Calculated properties

r2SCAN predicts that Ni at the coincidence boundary between Ru (0001) and WC-prototype TaN (0001) terminated by N (solute coverage 1 atom per 1.01 nm², 16:13 coincidence cell, 13.9° rotation, TaN strained 2.2% and 2.2%) (remark: not checked against measurements; an idealized interface, with no sites tried inside the TaN; the fracture surfaces are metastable) has a ΔE_seg^s, bulk Ru substitutional site → Ru fracture surface (negative if segregation is favored) of -0.42 eV.